[r²SCAN+U] K3NpF8 in I4/mmm: nearest neighbours (Np–F) = 2.19 Å, nearest neighbours (K–F) = 2.68 Å
[r²SCAN+rVV10] Tl3YSn2Se6 in C2/m: nearest neighbours (Sn–Se) = 2.84 Å, nearest neighbours (Y–Se) = 2.86 Å, nearest neighbours (Tl–Se) = 3.25 Å